Simulation summary

At the r2SCAN meta-GGA level, NbNi₁₄Sn [P4/mmm] shows a N(EF) of 0.87 per eV per atom.